How well do first-principles methods describe Nd2Pd3Ge5 (Ibam)?

Density: calculated: DFT-r2SCAN 8.46 g/cm³ | lab: 8.601 g/cm³ (U2Co3Si5 type, single crystal, X-ray density, single-crystal X-ray diffraction)